DFT results

LAK on r2SCAN geometries predicts that an O atom (bonded to 2 In and 2 Zn; 3.63 Å from the defect) at an O vacancy holding two H (charge +2; as one H on metal and a hydroxyl; the missing O was bonded to 3 In and 1 Zn; nearest metals In at 2.0 Å, Zn at 2.3 Å, In at 2.4 Å, In at 2.8 Å and Zn at 2.8 Å) in a-InGaZnO (In:Ga:Zn = 2:1:3) (remark: such values missed their lab check; a learned potential made the glass) has an oxygen-17 quadrupolar coupling C_Q of -2.33 MHz.